{"formula": "initially bare tetragonal SrTiO3(001), SrO-ended, after adsorbing 9.9 HCl per nm²", "case": "1.21 nm² cell", "xc": "r2SCAN+rVV10", "remark": "a rebuilt layer, which a real surface needn't reach; from a provisional projection", "mean ICOHP of the intact back bonds to Sr, Ti before the modification (surface O bonded to 1 H of the added atoms) [eV]": -2.69, "mean ICOHP of the intact back bonds to Sr, Ti after the modification (surface O bonded to 1 H of the added atoms) [eV]": -2.00}